{"formula": "a-InGaZnO4 (cooling rate 3 K/ps)", "case": "In atom (neighbours O at 2.03, 2.10, 2.12 and 2.12 Å; nearest metal Zn at 3.00 Å; 2.5 Å from the defect) at an O vacancy with one H 4.1 Å away (charge 0; as H on metal; the missing O was bonded to 1 In, 1 Ga and 1 Zn; the metals nearest to the vacant site are In at 2.2 Å, Zn at 2.3 Å, In at 2.5 Å, Zn at 2.5 Å and Zn at 3.2 Å)", "xc": "r2SCAN meta-GGA", "remark": "not checked against measurements; a learned potential made the glass; the structure isn't a minimum in HSE06; it may ionize in a larger cell; this method's Ga and In couplings were 30 to 70% too small in two measured radicals; the isotropic part lacks core polarization; this form is never the stable one in HSE06", "Fermi contact term for ¹¹⁵In [MHz]": 682, "¹¹⁵In hyperfine interaction along the principal axis of weakest coupling [MHz]": 673, "second-strongest principal hyperfine coupling to the indium-115 nucleus [MHz]": 675, "¹¹⁵In hyperfine coupling tensor principal component (largest in magnitude) [MHz]": 700}